Calculations on Mg3Pt4Sn in I4/mmm, tetragonal with r2SCAN yield an imaginary dielectric function ε2 (interband only) at 3 eV of 14 and an imaginary dielectric function ε2 (interband only) at 5 eV of 6.4. Calculations on Ca2NiCuAs2 in P-6m2, hexagonal with r2SCAN yield an imaginary dielectric function ε2 (interband only) at 0.5 eV of 12, an imaginary dielectric function ε2 (interband only) at 0.75 eV of 24, an imaginary dielectric function ε2 (interband only) at 1 eV of 3.6, an imaginary dielectric function ε2 (interband only) at 1.25 eV of 8.6, an imaginary dielectric function ε2 (interband only) at 1.5 eV of 7.5 and an imaginary dielectric function ε2 (interband only) at 2 eV of 7.7. With r2SCAN, we obtain for Ac2Ir5B4 in Fmmm, orthorhombic an imaginary dielectric function ε2 (interband only) at 0.5 eV of 5.9, an imaginary dielectric function ε2 (interband only) at 0.75 eV of 16, an imaginary dielectric function ε2 (interband only) at 1 eV of 18, an imaginary dielectric function ε2 (interband only) at 1.25 eV of 20, an imaginary dielectric function ε2 (interband only) at 1.5 eV of 23 and an imaginary dielectric function ε2 (interband only) at 2 eV of 21. Calculations on ScRhSn in P-62m, hexagonal with r2SCAN yield an imaginary dielectric function ε2 (interband only) at 3 eV of 17 and an imaginary dielectric function ε2 (interband only) at 5 eV of 9.6. With r2SCAN, we obtain for Sc6Ge2SbSe3 in C2/m an imaginary dielectric function ε2 (interband only) at 3 eV of 10 and an imaginary dielectric function ε2 (interband only) at 5 eV of 8.1. Calculations on IrPd2Ga2 in Cmmm, orthorhombic with r2SCAN yield an imaginary dielectric function ε2 (interband only) at 0.5 eV of 14, an imaginary dielectric function ε2 (interband only) at 0.75 eV of 26, an imaginary dielectric function ε2 (interband only) at 1 eV of 24, an imaginary dielectric function ε2 (interband only) at 1.25 eV of 24, an imaginary dielectric function ε2 (interband only) at 1.5 eV of 20 and an imaginary dielectric function ε2 (interband only) at 2 eV of 15. With r2SCAN, we obtain for HfPd12Al3 in P4/mmm, tetragonal an imaginary dielectric function ε2 (interband only) at 0.5 eV of 55, an imaginary dielectric function ε2 (interband only) at 0.75 eV of 39, an imaginary dielectric function ε2 (interband only) at 1 eV of 25, an imaginary dielectric function ε2 (interband only) at 1.25 eV of 22, an imaginary dielectric function ε2 (interband only) at 1.5 eV of 22 and an imaginary dielectric function ε2 (interband only) at 2 eV of 35. Calculations on AgSe2 in Pnnm with r2SCAN yield an imaginary dielectric function ε2 (interband only) at 3 eV of 4.8 and an imaginary dielectric function ε2 (interband only) at 5 eV of 6.2. With r2SCAN, we obtain for CaCoP in P213, cubic an imaginary dielectric function ε2 (interband only) at 0.5 eV of 35, an imaginary dielectric function ε2 (interband only) at 0.75 eV of 52, an imaginary dielectric function ε2 (interband only) at 1 eV of 40, an imaginary dielectric function ε2 (interband only) at 1.25 eV of 27, an imaginary dielectric function ε2 (interband only) at 1.5 eV of 24 and an imaginary dielectric function ε2 (interband only) at 2 eV of 14. With r2SCAN, we obtain for YMgPtCu in F-43m, cubic an imaginary dielectric function ε2 (interband only) at 3 eV of 5.4 and an imaginary dielectric function ε2 (interband only) at 5 eV of 5.4. With r2SCAN, we obtain for SrTa2Ir2 in I4/mmm, tetragonal an imaginary dielectric function ε2 (interband only) at 0.5 eV of 29, an imaginary dielectric function ε2 (interband only) at 0.75 eV of 40, an imaginary dielectric function ε2 (interband only) at 1 eV of 25, an imaginary dielectric function ε2 (interband only) at 1.25 eV of 16, an imaginary dielectric function ε2 (interband only) at 1.5 eV of 13 and an imaginary dielectric function ε2 (interband only) at 2 eV of 15. With r2SCAN, we obtain for Nb2Te in C2/m, monoclinic an imaginary dielectric function ε2 (interband only) at 0.5 eV of 70, an imaginary dielectric function ε2 (interband only) at 0.75 eV of 52, an imaginary dielectric function ε2 (interband only) at 1 eV of 39, an imaginary dielectric function ε2 (interband only) at 1.25 eV of 32, an imaginary dielectric function ε2 (interband only) at 1.5 eV of 26 and an imaginary dielectric function ε2 (interband only) at 2 eV of 22. Calculations on V4CrFe in P4/mmm, tetragonal with r2SCAN yield an imaginary dielectric function ε2 (interband only) at 0.5 eV of 66, an imaginary dielectric function ε2 (interband only) at 0.75 eV of 62, an imaginary dielectric function ε2 (interband only) at 1 eV of 50, an imaginary dielectric function ε2 (interband only) at 1.25 eV of 39, an imaginary dielectric function ε2 (interband only) at 1.5 eV of 30 and an imaginary dielectric function ε2 (interband only) at 2 eV of 26. Calculations on Hf4GaN2 in Cmcm, orthorhombic with r2SCAN yield an imaginary dielectric function ε2 (interband only) at 0.5 eV of 42, an imaginary dielectric function ε2 (interband only) at 0.75 eV of 30, an imaginary dielectric function ε2 (interband only) at 1 eV of 30, an imaginary dielectric function ε2 (interband only) at 1.25 eV of 25, an imaginary dielectric function ε2 (interband only) at 1.5 eV of 23 and an imaginary dielectric function ε2 (interband only) at 2 eV of 17. With r2SCAN+rVV10, we obtain for Pt2SbTe3 in P-3m1 an imaginary dielectric function ε2 (interband only) at 0.5 eV of 48, an imaginary dielectric function ε2 (interband only) at 0.75 eV of 49, an imaginary dielectric function ε2 (interband only) at 1 eV of 42, an imaginary dielectric function ε2 (interband only) at 1.25 eV of 43, an imaginary dielectric function ε2 (interband only) at 1.5 eV of 32 and an imaginary dielectric function ε2 (interband only) at 2 eV of 24. Calculations on CaFe3Si2 in P6/mmm, hexagonal with r2SCAN yield an imaginary dielectric function ε2 (interband only) at 3 eV of 11 and an imaginary dielectric function ε2 (interband only) at 5 eV of 6.5.